## ScZr2In3 in Cmmm, Lu substituting for Sc, 1 in 6
DFT-r2SCAN results
lattice constant a: 4.460 angstrom
length of lattice vector b: 13.40 angstrom
c lattice constant: 4.435 angstrom
⟨dNN⟩ (dopant site, 12-fold coordination): 3.172 angstrom
relative change in volume per atom: 0.562 %

## monoclinic InIrO4 in P2/c, No. 13
DFT-PBEsol results
E_f: -1.05 eV atom⁻¹

## triclinic ordered Zr0.5Ti0.5Te3 in P-1, No. 2
DFT-r2SCAN results
remark: doubtful: it includes the strain energy of another functional's geometry
enthalpy of mixing ΔH_mix from the P21/m end members ZrTe3 and TiTe3: 9.020 meV atom⁻¹

## AgGa7 in Fm-3m, neutral H interstitial, 32-atom cell, Ag-rich
DFT-r2SCAN results
remark: doubtful: it includes the strain energy of another functional's geometry
E_f: 0.76 eV